Computed values

Q: What does DFT-r2SCAN give for HfZrPd4Al2 (P-6m2)?
A: The small-sphere absorption in water over the 400–700 nm range is 12 μm²/μm³ and the small-sphere absorption in water over the 700–1350 nm range is 9.6 μm²/μm³.

Q: What does DFT-r2SCAN give for intermetallic YNiRuGa₂ (I-4m2, No. 119)?
A: The wavelength at the reflectance minimum is 410 nm and the reflectivity at the dip wavelength is 39 %.

Q: What does DFT-r2SCAN give for AgN₃O₄ (Pbca, No. 61)?
A: The bulk modulus K is 22 GPa.

Task: estimate the DFT-r2SCAN result for CoNiSn2 (P2/m).
Answer: magnetic moment per atom 0.00 μ_B/atom

Q: What does DFT-r2SCAN give for ZrTaPd14 (P4/mmm)?
A: The electric field gradient (EFG) V_zz at zirconium nuclei is -1.45 ×10²¹ V/m², the EFG asymmetry (Zr) is 0.00, the abs(C_Q) for Zr is 6.17 MHz, the highest-frequency Zr NQR line is 1.85 MHz, the electric field gradient (EFG) V_zz at tantalum nuclei is -6.82 ×10²¹ V/m² and the EFG asymmetry (Ta) is 0.00.

Q: What does DFT-r2SCAN give for scandium antimonide (Sc₅Sb₃) (Pnma, No. 62)?
A: The N(E_F) with SOC is 0.79 per eV per atom.

Task: estimate the DFT-r2SCAN result for intermetallic Sc₄NiPt₅ (C2/m, No. 12) (remark: metallic, and in good metals electrons carry most of the heat).
Answer: Pugh's ratio B/G 3.31, longitudinal elastic wave velocity (v_l) 4.23 km/s, v_t 1.97 km/s, average sound speed v_avg 2.21 km/s, Debye temperature 255 K and minimal lattice thermal conductivity (k_min) 0.68 W/(m K)

Task: estimate the DFT-HSE06 result for copper technetium oxide (CuTc₂O₈) (P-1, No. 2).
Answer: calculated direct gap E_g^dir 3.75 eV

Q: What does r²SCAN+rVV10 give for La8Ge3PTe4 (R-3m)?
A: The formation energy per atom is -1.61 eV atom⁻¹.

Q: What does DFT-r2SCAN give for CaCoHf2N4 (Cmcm)?
A: The cohesive energy with SOC is 6.15 eV atom⁻¹.

Q: What does r²SCAN+rVV10 give for lanthanum tin telluride (La₅Sn₂Te₂) (Cmce, No. 64)?
A: The elastic shear modulus is 24.7 GPa, the Young's modulus (Y) is 64.2 GPa, the Poisson coefficient is 0.30, the mass per unit volume is 6.70 g/cm^3, the bulk modulus B is 53.3 GPa and the universal anisotropy index A^U is 0.85.

Task: estimate the DFT-r2SCAN result for yttrium silver silicide (Y₅Ag₂Si₂) (Cmce, No. 64).
Answer: ε_1 at 633 nm -0.75 and imaginary relative permittivity (2nk) at 633 nm 15